{"compound": "beta-magnesium pyrophosphate", "system": "scandium on the magnesium site (Sc_Mg)", "method": "r²SCAN with HSE06 band edges", "emission linewidth at 300 K for hole capture by the 0 charge state [eV]": 0.79}
{"compound": "pyrite-type CdS2", "system": "bromine on the sulfur site (Br_S)", "method": "r²SCAN with HSE06 band edges", "emission linewidth at 300 K for electron capture by the 0 charge state [eV]": 0.45}
{"compound": "trigonal AlGeO3", "space_group": "P-31m", "system": "carbon on the oxygen site (C_O)", "method": "r²SCAN with HSE06 band edges", "emission linewidth at 300 K for hole capture by the -1 charge state [eV]": 0.71}
{"compound": "monoclinic La4Al2O9", "space_group": "P21/c", "system": "zirconium on the lanthanum site (Zr_La), on the 4e position, fractional coordinates 0.47, 0.58, 0.19", "method": "r²SCAN with HSE06 band edges", "emission linewidth at 300 K for hole capture by the 0 charge state [eV]": 0.71}